Calculated properties

With Boltzmann equation in r2SCAN, with Mg's mass set to 200.6, we obtain for Y2MgSe4 spinel (temperature: 300, mass of: Mg, mass: 200.6) an average lattice thermal conductivity at 300 K (BTE, r2SCAN) with the atomic mass of one element changed of 4.19 W m-1 K-1, a largest principal value of the r2SCAN BTE lattice thermal conductivity tensor at 300 K with the mass of one element artificially altered of 4.19 W m-1 K-1, a lattice thermal conductivity along the least conductive direction at 300 K (BTE, r2SCAN, one element's atomic mass modified) of 4.19 W m-1 K-1, a lattice thermal conductivity anisotropy κ_max/κ_min at 300 K with one element's mass changed (BTE, r2SCAN) of 1.00, a mean phonon thermal conductivity of the isotopically pure crystal at 300 K from the Boltzmann transport equation in r2SCAN, with the mass of one element altered of 4.26 W m-1 K-1 and a mean fractional linewidth ⟨Γ/ω⟩ at T = 300 K from the phonon BTE (r2SCAN, one element assigned a different mass) of 1.39 %.
Calculations on SiTe (silicon monotelluride) (space group Cmc21) (temperature: 300, mass of: Te, mass: 79.0) with Boltzmann equation in r2SCAN+D4, with Te's mass set to 79 yield an average lattice thermal conductivity at 300 K (BTE, r2SCAN) with the atomic mass of one element changed of 11.37 W m-1 K-1, a largest principal value of the r2SCAN BTE lattice thermal conductivity tensor at 300 K with the mass of one element artificially altered of 16.79 W m-1 K-1, a lattice thermal conductivity along the least conductive direction at 300 K (BTE, r2SCAN, one element's atomic mass modified) of 1.47 W m-1 K-1, a lattice thermal conductivity anisotropy κ_max/κ_min at 300 K with one element's mass changed (BTE, r2SCAN) of 11.39, a mean phonon thermal conductivity of the isotopically pure crystal at 300 K from the Boltzmann transport equation in r2SCAN, with the mass of one element altered of 11.86 W m-1 K-1 and a mean fractional linewidth ⟨Γ/ω⟩ at T = 300 K from the phonon BTE (r2SCAN, one element assigned a different mass) of 0.83 %.
Calculations on ZnBe3Se4 (space group R3m) (temperature: 300, mass of: Be, mass: 8.1) with Boltzmann equation in r2SCAN, with Be's mass set to 8.1 yield an average lattice thermal conductivity at 300 K (BTE, r2SCAN) with the atomic mass of one element changed of 27.20 W m-1 K-1, a largest principal value of the r2SCAN BTE lattice thermal conductivity tensor at 300 K with the mass of one element artificially altered of 31.68 W m-1 K-1, a lattice thermal conductivity along the least conductive direction at 300 K (BTE, r2SCAN, one element's atomic mass modified) of 18.25 W m-1 K-1, a lattice thermal conductivity anisotropy κ_max/κ_min at 300 K with one element's mass changed (BTE, r2SCAN) of 1.74, a mean phonon thermal conductivity of the isotopically pure crystal at 300 K from the Boltzmann transport equation in r2SCAN, with the mass of one element altered of 31.94 W m-1 K-1 and a mean fractional linewidth ⟨Γ/ω⟩ at T = 300 K from the phonon BTE (r2SCAN, one element assigned a different mass) of 0.50 %.
With Boltzmann equation in r2SCAN, with Hg's mass set to 45, we obtain for HgMoO4 (mercuric molybdate) (space group C2/c) (temperature: 300, mass of: Hg, mass: 45.0) an average lattice thermal conductivity at 300 K (BTE, r2SCAN) with the atomic mass of one element changed of 3.70 W m-1 K-1, a largest principal value of the r2SCAN BTE lattice thermal conductivity tensor at 300 K with the mass of one element artificially altered of 6.34 W m-1 K-1, a lattice thermal conductivity along the least conductive direction at 300 K (BTE, r2SCAN, one element's atomic mass modified) of 1.89 W m-1 K-1, a lattice thermal conductivity anisotropy κ_max/κ_min at 300 K with one element's mass changed (BTE, r2SCAN) of 3.35, a mean phonon thermal conductivity of the isotopically pure crystal at 300 K from the Boltzmann transport equation in r2SCAN, with the mass of one element altered of 3.73 W m-1 K-1 and a mean fractional linewidth ⟨Γ/ω⟩ at T = 300 K from the phonon BTE (r2SCAN, one element assigned a different mass) of 2.28 %.